Simulation summary

r2SCAN+rVV10 run on amorphous SiO2 surface with 4.1 OH nm⁻², etch step (*O)2Si(OH)2 + HF(g) + HF(g) → (*O)2SiF(OH) + HF(g) + H2O(g) (HF replacing OH, with a second HF as the proton's relay), one Si at the site coordinated before the step to O at 1.60, 1.63, 1.64 and 1.64 Å, 1.45 nm² simulation cell (remark: one patch of a glass that a learned potential made; one site of one small amorphous model; the surface is metastable, as it has a lower form) finished: product-state length of the new Si-F bond = 1.58 Å
r2SCAN+rVV10 run on Si(110), with one H on each top Si atom, etch step (*Si)(*SiH)2Si(OH) + HF(g) → (*Si)(*SiH)SiF(OH) + *SiH2 (HF breaking the Si-Si chain bond), 1.25 nm² cell finished: final-state length of the newly formed Si–F bond = 1.63 Å, final-state length of the newly formed Si–H bond = 1.50 Å